DFT results

Formula & System & Functional & Remark & Result \\
\hline
freestanding HfO2 membrane with (100) faces and 6 cation layers, derived from the polar oIII polymorph (Pca2_1) & polar along c, each face carrying 4 H2O per 25 Å² surface cell & one-shot HSE06 on r2SCAN+rVV10 orbitals and geometries & the same calculation in r2SCAN+rVV10 missed its lab check & specific surface energy (mean of both faces, relative to the crystal and free H2O at 0 K) -0.7 J m-2; energy of adsorption on the initially bare film, per H2O (negative when energetically favoured) -0.887 eV \\
isolated slab with 6 metal-atom layers built from bulk non-polar Pbcn Hf0.5Zr0.5O2 in the (001) orientation & indexed with a = 5.0 Å, b = 5.7 Å, c = 5.2 Å, alternating Hf/Zr layers, no adsorbates & LDA on r2SCAN+rVV10 geometries & not checked against measurements & specific surface energy (mean of both faces) 1.8 J m-2; ΔE_tot w.r.t. the bulk P21/c phase 722.7 meV per cation; bulk energy difference ΔE, parent phase minus monoclinic (P21/c) phase 194.3 meV per cation; magnitude of the vacuum potential step across the slab 0.00 eV \\
freestanding ZrO2 membrane with (111) faces and 3 cation layers, derived from the polar oIII polymorph (Pca2_1) & polar c axis, 46 Å² surface cell with 4 H2O adsorbed per face and 1 H⁺ moved from the P+ face to the P− face & HSE06 on r2SCAN+rVV10 geometries & not checked against measurements & specific surface energy (mean of both faces, relative to the crystal and free H2O at 0 K) -0.2 J m-2; energy measured from the monoclinic (P21/c) bulk and a reservoir of free H2O at 0 K -29.0 meV per cation; bulk energy difference ΔE, parent phase minus monoclinic (P21/c) phase 62.7 meV per cation; total adsorption energy E_ads of H2O per cell, referenced to the clean film (negative = exothermic) -7.905 eV \\